HSE06 on r2SCAN geometries run on amorphous InGaZnO4 with a low mass density of 4.75 g cm⁻³, O atom (bonded to 2 In and 1 Ga; 3.16 Å from the defect) at an O vacancy (charge +2; the missing O was bonded to 3 In and 1 Ga; nearest metals In at 2.0 Å, Ga at 2.2 Å, In at 2.4 Å, In at 2.8 Å and Zn at 3.5 Å) (remark: such values missed their lab check; a learned potential made the glass) finished: nuclear quadrupole coupling constant C_Q of ¹⁷O = 4.72 MHz
rev-vdW-DF2 run on low-cristobalite SiO2(101) (single-silanol coverage: 4.9 nm⁻²), band of the antisymmetric deformation of CH3 bonded to C (4 modes per cell) at the reacting site after the step O-H* + Hf(MeCp)2Me(OMe) → O-Hf(MeCp)2(OMe)* + CH4, 1.6 nm² cell (remark: such values missed their lab check in r2SCAN+rVV10; the product may have lower forms) finished: harmonic vibrational frequency (intensity-weighted average) = 1433 cm^-1
RPBE on PBEsol geometries run on ruthenium (Ru) (space group P6_3/mmc, No. 194), B interstitial at a basal ⟨a⟩ edge dislocation, Burgers vector 1/3⟨11-20⟩, line along ⟨1-100⟩, glide plane (0001), one defect per 9.3 Å of line (remark: the same calculation in r2SCAN missed its lab check in other metals) finished: defect–dislocation binding energy, positive for attraction = 1.96 eV
r2SCAN on HSE06 geometries run on α-alumina, nitrogen–hydrogen complex (N_O–H_i), charge -1, spin 1/2, about C1 symmetry, nucleus: O with 4 Al at 1.86 to 1.97 Å and 1 H at 2.02 Å, 2.02 Å from the atom with the most spin (remark: this charge is never the stable one) finished: ¹⁷O quadrupole coupling constant = 2.15 MHz, Voronoi spin population of the atom = 0.052 electrons
rev-vdW-DF2//r2SCAN+rVV10 run on Si(100)-(2×1), with one H on each dimer atom, reaction Si-H* + Hf(MeCp)2Me2 → Si-Me* + HfH(MeCp)2Me (Hf(MeCp)2Me2 = dimethylbis(methylcyclopentadienyl)hafnium), 1.18 nm² cell (remark: r2SCAN+rVV10 missed its lab check on barriers; crowded by its periodic images) finished: barrier height measured from the adsorbed state = 1.08 eV
rev-vdW-DF2 run on bare monoclinic HfO2(-111), ordered monolayer of the carboxylic acid C11H5F17O2 (R-COOH → RCOO* + H*, R = 1H,1H,2H,2H-perfluorodecyl, H* on a surface anion) (remark: this kind of calculation missed its lab check) finished: surface density that minimises the energy per molecule, of the two values 2.29 and 3.44 = 2.29 molecules/nm²